Simulation summary

compound & system & theory & remark & thermochemical threshold at 0 K [eV] \\
\hline
gas-phase dissociative ionization e⁻ + SnH2(OMe) → SnH2⁺ (as loosely held pieces) + OCH3 + 2 e⁻ & - & r²SCAN-D4//ωB97X-D3(BJ) & not checked against measurements & 10.01 \\
the gas-phase dissociative ionization e⁻ + C2HF5 → CF3CHF⁺ + F + 2 e⁻ & parent molecule: pentafluoroethane & CCSD(T)//ωB97X-D3(BJ) & - & 14.66 \\
the gas-phase ion-pair formation e⁻ + Ir(acac)(CO)2 → Ir(acac)(CO)⁻ + CO⁺ + e⁻ & acac: acetylacetonato & r²SCAN-D4//ωB97X-D3(BJ) & not checked against measurements & 15.38 \\
gas-phase dissociative ionization e⁻ + Ru(allyl)2(cod) → Ru(allyl)2⁺ + cod + 2 e⁻ & cod: 1,5-cyclooctadiene & PBE0-D3(BJ)//ωB97X-D3(BJ) & not checked against measurements & 8.83 \\
reaction MoO$_{2}$ClI(g) + e⁻ → MoOClI⁻(g) + O(g) & - & PBE0-D3(BJ)//ωB97X-D3(BJ) & not checked against measurements & 3.74 \\
gas-phase ion-pair formation e⁻ + Zn(CH2SiMe3)Cl → Zn(CH2SiMe3)⁺ + Cl⁻ + e⁻ & - & ωB97M-V//ωB97X-D3(BJ) & not checked against measurements & 8.01 \\
polar dissociation of an isolated SnHI$_{2}$ molecule by electron impact to isomerized SnI$_{2}$⁺ and H⁻ & - & PBE0-D3(BJ)//ωB97X-D3(BJ) & not checked against measurements & 9.24 \\
O⁻ + Al(OH)⁺ ion-pair channel of gas-phase AlO(OH) under electron impact & - & r²SCAN-D4//ωB97X-D3(BJ) & not checked against measurements & 11.76 \\
gas-phase DEA channel AlH$_{2}$(SiH$_{3}$) + e⁻ → AlH$_{2}$ + SiH$_{3}$⁻ & - & PBE0-D3(BJ)//ωB97X-D3(BJ) & not checked against measurements & 1.55 \\
dissociative electron attachment to gas-phase SiHClBr yielding Br⁻ and SiHCl & - & PBE0-D3(BJ)//ωB97X-D3(BJ) & not checked against measurements & -0.40 \\
gas-phase dissociative electron attachment e⁻ + AlHMe2 → AlHMe + CH3⁻ & - & B2GP-PLYP-D3(BJ)//ωB97X-D3(BJ) & not checked against measurements & 3.50 \\
ionizing electron–Ru(CO)$_{2}$(PF$_{3}$) collision producing Ru(CO)$_{2}$ + PF$_{3}$⁺ + 2e in the gas phase & - & r²SCAN-D4//ωB97X-D3(BJ) & not checked against measurements & 12.76 \\
gas-phase ion-pair formation e⁻ + GaCl2(OMe) → GaCl(OMe)⁺ + Cl⁻ + e⁻ & - & PBE0-D3(BJ)//ωB97X-D3(BJ) & not checked against measurements & 8.43 \\
the gas-phase ion-pair formation e⁻ + dmbd → CH3CCH2⁺ + CH3CCH2⁻ + e⁻ & parent molecule: 2,3-dimethyl-1,3-butadiene & B2GP-PLYP-D3(BJ)//ωB97X-D3(BJ) & not checked against measurements & 11.49 \\
gas-phase dissociative electron attachment e⁻ + GeCl3(OiPr) → GeCl2(OiPr)⁻ + Cl & - & ωB97M-V//ωB97X-D3(BJ) & not checked against measurements & 0.28 \\
SH⁻ formation from gaseous AlCl2(SH) by electron-induced ion-pair dissociation, leaving AlCl2⁺ & - & r²SCAN-D4//ωB97X-D3(BJ) & not checked against measurements & 9.60 \\
the gas-phase dissociative ionization e⁻ + MoHF5 → MoHF4 + F⁺ + 2 e⁻ & - & r²SCAN-D4//ωB97X-D3(BJ) & not checked against measurements & 21.33 \\
ionizing electron–Ru(CO)$_{2}$(N$_{2}$) collision producing Ru(CO)$_{2}$ + N$_{2}$⁺ + 2e in the gas phase & - & PBE0-D3(BJ)//ωB97X-D3(BJ) & not checked against measurements & 16.64 \\
gas-phase DEA channel AlF$_{2}$(NH$_{2}$) + e⁻ → AlF$_{2}$ + NH$_{2}$⁻ & - & r²SCAN-D4//ωB97X-D3(BJ) & not checked against measurements & 3.82 \\
gas-phase dissociative electron attachment e⁻ + GeMe2Br2 → GeMeBr2 + CH3⁻ & - & CCSD(T)//ωB97X-D3(BJ) & not checked against measurements & 3.30 \\
gas-phase EI fragmentation pathway WCl$_{4}$(NH$_{2}$) + e⁻ → [WCl$_{4}$]⁺ + NH$_{2}$ + 2e⁻ & - & B2GP-PLYP-D3(BJ)//ωB97X-D3(BJ) & not checked against measurements & 11.21 \\
the gas-phase dissociative ionization e⁻ + TiCl2(NH3) → TiCl(NH3)⁺ + Cl + 2 e⁻ & - & ωB97M-V//ωB97X-D3(BJ) & not checked against measurements & 10.98 \\
dissociative electron attachment to gas-phase TiOF yielding F⁻ and TiO & - & PBE0-D3(BJ)//ωB97X-D3(BJ) & not checked against measurements & 2.46 \\
the gas-phase ion-pair formation e⁻ + GeMeBr → GeBr⁺ + CH3⁻ + e⁻ & - & CCSD(T)//ωB97X-D3(BJ) & not checked against measurements & 9.93 \\